First-principles data

HSE predicts that a pair made of H in an interstitial position and a substitutional Ta impurity at the Hf site (H$_{i}$–Ta$_{Hf}$) in ferroelectric orthorhombic HfO$_2$ (charge -1, spin 1/2, about C1 symmetry, nucleus: Hf with 7 O at 2.04 to 2.25 Å, 3.4 Å from the atom with the most spin) (remark: the electron may be partly the host's own) has a net spin on the atom (in its Voronoi cell) of 0.006 electrons, a net s spin on the atom (in its PAW sphere) of 0.001 electrons and a net d spin on the atom (in its PAW sphere) of 0.006 electrons.
r²SCAN ΔSCF on r²SCAN+rVV10 geometries gives a C atom (in C8H17CoN2; bonded to 3 H and C; C-C 1.52 Å; one of 4 alike) of the adsorbed product of the step O-H* + Co(iPr-amd)2 → O-Co(iPr-amd)* + HiPr-amd (iPr-amd = N,N'-diisopropylacetamidinato) on α-cristobalite SiO$_2$ (101) with silanol number α$_{OH}$ = 4.9 nm⁻² (single silanols) (coverage 0.61 × 10¹⁴ cm⁻²) (remark: its lab check passed, but had no case like this; the product may have lower forms) a core-level C 1s binding energy (from the vacuum level of the adsorbate-free surface, calibrated to one measured line) of 290.08 eV.